- fluorinated monoclinic HfO2(-111), with 18.3 F per nm², surface Hf atom (bonded to 3 O, 4 F and H; 2.2 Å below the adsorbate-free surface's top heavy atom) beside intact adsorbed Si2H6, coverage 0.76 per nm²: HSE06 ΔSCF on r2SCAN+rVV10 geometries (remark: its lab check passed, but had no case like this; the surface is metastable, as it has a lower form; its calibration, in a metal, may not carry over; less sure, as electrons probably drifted into a level that the hole pulls down; less sure for a transition metal in a compound) Hf 4f7/2 BE (vs. E_vac of the adsorbate-free surface, one-point calibration to experiment) 24.87 eV